HSE gives a F–Sc defect pair (F$_\text{i}$–Sc$_\text{Ga}$) in GaN (gallium nitride) (charge 0, spin 1/2, about Cs symmetry, nucleus: Ga with 4 N at 1.95 Å, 1.95 Å from the atom with the most spin, mean of 2 alike) (remark: this charge is never the stable one) a quadrupole coupling eQVzz/h of ⁶⁹Ga of 17.3 MHz, a field-gradient asymmetry η of 0.62, a net spin on the atom (in its Voronoi cell) of -0.007 electrons, a net s spin on the atom (in its PAW sphere) of -0.004 electrons, a net p spin on the atom (in its PAW sphere) of -0.010 electrons and a net d spin on the atom (in its PAW sphere) of 0.004 electrons. DD-PBE0 on HSE06 geometries predicts that a Li–Hf defect pair (Li$_\text{Ga}$–Hf$_\text{Ga}$) in beta-gallium oxide in C2/m, No. 12 (charge +1, spin 1, on the Ga site with 4 O at a mean 1.84 Å and the Ga site with 6 O at a mean 2.00 Å, about C1 symmetry, nucleus: Ga with 6 O at 1.92 to 2.09 Å, 2.02 Å from the atom with the most spin) has a quadrupole coupling eQVzz/h of ⁶⁹Ga of 13.1 MHz and a net spin on the atom (in its Voronoi cell) of -0.006 electrons. PBEsol on HSE06 geometries gives a vacancy–Ga defect pair (V$_\text{O}$–Ga$_\text{Al}$) in alpha-alumina in R$\bar{3}$c, No. 167 (charge +1, spin 1/2, about C1 symmetry, nucleus: Ga with 5 O at 1.90 to 2.06 Å, part of the defect and with the most spin) (remark: this charge is never the stable one) a quadrupole coupling eQVzz/h of ⁶⁹Ga of 20.8 MHz and a net spin on the atom (in its Voronoi cell) of 0.299 electrons. PBEsol on HSE06 geometries predicts that Ga on Si's site next to Sc on Si's site in 4H-SiC in P63mc (4H polytype, charge -1, spin 1/2, on the hexagonal site of Si and the quasi-cubic site of Si, about Cs symmetry, nucleus: Ga with 4 C at 1.98 to 2.00 Å, part of the defect, 2.0 Å from the atom with the most spin) has a quadrupole coupling eQVzz/h of ⁶⁹Ga of 12.7 MHz and a net spin on the atom (in its Voronoi cell) of 0.009 electrons. r2SCAN on HSE06 geometries gives substitutional Ir on the Ga site in InGaZnO$_{4}$ (IGZO) in P2/m, No. 10 (Ga and Zn ordered in rows, charge 0, spin 1, about Cs symmetry, nucleus: Ga with 5 O at 1.86 to 2.21 Å, 3.39 Å from the atom with the most spin, mean of 2 alike) a quadrupole coupling eQVzz/h of ⁶⁹Ga of 12.7 MHz and a net spin on the atom (in its Voronoi cell) of 0.013 electrons.